Sn3GeS4 [Pm] / r2SCAN + spin-orbit coupling / valence-band spin splitting 3 meV / conduction-band spin splitting 44 meV
C12H14CoF2N2O8 [C2/m] / r2SCAN+rVV10 / 300 K effective density of valence-band states NV 4.1e+20 per cm³ / VB1–VB2 splitting in the spin channel of the VBM 0.15 eV / ΔE to VB top of opposite spin 0.46 eV
Y3Zn2In2 [C2/m] / DFT (r2SCAN) / yttrium 4d occupation number per atom 2.1 / Y 4d-band center vs. EF (occupied states) -1.66 eV / zinc 3d occupation number per atom 9.9 / Zn 3d-band center vs. EF (occupied states) -7.28 eV / indium 5s occupation number per atom 1.2 / In 5s-band center vs. EF (occupied states) -5.63 eV
K2TiP2 [Ibam] / r2SCAN+rVV10 / c-axis hole effective mass 0.20 m0 / hole effective mass along the b axis 2.1 m0 / hole effective mass along a 10 m0
Fe2Sn [Pnma] / DFT (r2SCAN) / ΔEf 0.20 eV atom⁻¹
ScRhIn [Cmcm] / DFT (r2SCAN) / density of states at the Fermi energy 0.54 per eV per atom
LiCaInN2 [P21/c] / DFT (r2SCAN) / Vzz(Li) 0.31 ×10²¹ V/m² / EFG asymmetry parameter η at the Li site 0.64 / magnitude of the Li quadrupole coupling constant 0.304 MHz / highest zero-field quadrupole resonance frequency of the Li nuclei 0.162 MHz / Vzz(Ca) 1.60 ×10²¹ V/m² / EFG asymmetry parameter η at the Ca site 0.68
Nb2MoSb [Ama2] / DFT (r2SCAN) / avg. Bader vol. (Nb) 15.6 Å³ / avg. Bader vol. (Mo) 17.7 Å³ / avg. Bader vol. (Sb) 21.7 Å³
normal spinel MgIn2O4 / DFT (r2SCAN) / indium 5s occupation number per atom 0.5 / centre of gravity of the occupied In 5s states with respect to the top of the valence band -4.31 eV / indium 5p occupation number per atom 0.7 / centre of gravity of the occupied In 5p states with respect to the top of the valence band -2.68 eV / oxygen 2p occupation number per atom 5.1 / centre of gravity of the occupied O 2p states with respect to the top of the valence band -1.79 eV
TlGeSbO6 [P-31c] / DFT (r2SCAN) / minimum germanium–oxygen bond distance d_min 1.90 Å / minimum antimony–oxygen bond distance d_min 1.98 Å / minimum thallium–oxygen bond distance d_min 2.29 Å
MgPdIn4 [I4/mcm] / DFT (r2SCAN) (remark: metallic, and in good metals electrons carry most of the heat) / Pugh's ductility index (B/G) 2.76 / longitudinal sound velocity vL 3.60 km/s / shear sound velocity 1.78 km/s / Debye velocity 2.00 km/s / Debye characteristic temperature 212 K / κL,min 0.50 W m-1 K-1
CaSn2O5 [Cmcm] / r2SCAN shifted to the HSE06 gap / direct absorption onset at α = 1 μm⁻¹ 3.94 eV / computed onset energy in excess of the band gap Eg 0.70 eV / direct absorption onset at α = 10 μm⁻¹ 4.52 eV / direct optical absorption coefficient α at λ = 589 nm 0.00 per μm / theoretical maximum power conversion efficiency of a 0.5 μm thick solar cell from direct absorption 0.4 %